Computed values

* bare hexagonal La2O3(0001), ordered monolayer of the thiol C18H38S (R-SH → RS* + H*, R = octadecyl, H* on a surface anion), 3.74 molecules/nm², 2 per cell: r2SCAN+rVV10 on rev-vdW-DF2 geometries (remark: this kind of calculation missed its lab check; such changes were mostly too negative; includes a rearrangement of the surface) Φ_coated − Φ_uncoated (step in E_vac at zero band bending) -0.42 eV
* unmodified copper (110), ordered monolayer of the amine C4H11N (R-NH2 → RNH2*, R = butyl), 4.46 molecules/nm², 2 per cell: optB88-vdW on rev-vdW-DF2 geometries (remark: this kind of calculation missed its lab check; such changes were mostly too negative; noisy by about 0.05 eV; a thicker slab binds a little more weakly) ΔΦ -2.50 eV